{"formula": "V-W compound V5W11", "sg": "P4/mmm", "xc": "r2SCAN", "density of states at the Fermi level with spin-orbit coupling [per eV per atom]": 0.41, "cohesive energy with SOC [eV per atom]": 6.75}